[RPBE//r2SCAN+rVV10] NH2/NH-terminated β-Si3N4(0001) (6.0 and 6.0 nm⁻², respectively), reaction N-Ti(NH2)2(NMe2)* + NH3 → N-Ti(NH2)3* + HNMe2 (co-reactant's ligand exchange; following N-H* + Ti(NMe2)4 → N-Ti(NMe2)3* + HNMe2 and then N-Ti(NMe2)3* + NH3 → N-Ti(NH2)(NMe2)2* + HNMe2 and then N-Ti(NH2)(NMe2)2* + NH3 → N-Ti(NH2)2(NMe2)* + HNMe2; the grafted Ti is bonded to one NH of the surface), 1.50 nm² cell (remark: not checked against measurements): initial-state adsorption energy ΔE_ads (negative if energetically favourable) = 0.10 eV, net energy change from isolated reactants to isolated products = -0.04 eV, ΔE_rxn from separated reactants to products still adsorbed on the surface = 1.01 eV, energy of desorption of the volatile reaction product = -1.05 eV
[r2SCAN+rVV10] α-cristobalite SiO2(101) with 4.9 single silanols per nm², reaction O-GaEt(OH)* + H2O → O-Ga(OH)2* + C2H6 (co-reactant's ligand exchange; following O-H* + GaEt3 → O-GaEt2* + C2H6 and then O-GaEt2* + H2O → O-GaEt(OH)* + C2H6; the grafted Ga is bonded to one O and one OH of the surface), 1.63 nm² cell (remark: not checked against measurements; includes a rearrangement of the surface): initial-state adsorption energy ΔE_ads (negative if energetically favourable) = -1.02 eV
[rev-vdW-DF2//r2SCAN+rVV10] clean Ge(111)-2×2 adatom surface, reaction SiH2I2(g) → SiH2I* + I* (dissociative adsorption; SiH2I goes to the Ge rest atom and I to the Ge adatom) at an adatom and the nearest rest atom (bare Ge and bare Ge), 1.66 nm² cell (remark: not checked against measurements): binding energy before reaction (negative if bound) = -0.52 eV, reaction energy with the separated reactants as the zero of energy, to the product = -1.35 eV
[r2SCAN+rVV10] Si(111), with one Br on each top Si atom, etch step (*Si)3SiBr + MeOH(g) → (*Si)3Si(OCH3) + HBr(g) (MeOH replacing Br), 1.15 nm² cell (remark: not checked against measurements): binding energy of the reactant to the surface (negative if bound) = -0.25 eV, net energy change from isolated reactants to isolated products = 0.07 eV, E(adsorbed products) − E(separated reactants) = -0.15 eV, E_des of the gaseous product = 0.21 eV
[HSE06-D3(BJ)//r2SCAN+rVV10] fluorinated (-111)-oriented slab of monoclinic ZrO2 with 18.0 × 10¹⁴ fluorine atoms per cm², ligand transfer F* + Si(CH3)3(NMe2) → NMe2* + SiF(CH3)3, which hands NMe2 to a top Zr atom (originally bonded to 5 F and 3 O), 1.33 nm² cell (remark: not checked against measurements; the starting site has a lower form; the surface is metastable, as it has a lower form): initial-state adsorption energy E_ads (negative values indicate binding) = -0.69 eV, energy of reaction between the separated reactants and the separated products = -0.12 eV, reaction energy to the adsorbed products, referenced to the separated reactants, excluding desorption = -0.49 eV, energy to desorb the gaseous product = 0.37 eV, net reaction energy including product desorption, relative to the separated reactants, for the lowest-energy surface form found = -0.21 eV
[RPBE//r2SCAN+rVV10] adsorbate-free GaN(10-10), etch step CF3I(g) → CF3 (on 1 Ga) + I (on 1 Ga), where the CF3 is held only through its F, with no bond from its C to the surface (CF3I breaking its C-I bond), 0.99 nm² cell (remark: not checked against measurements): binding energy of the reactant to the surface (negative if bound) = -0.30 eV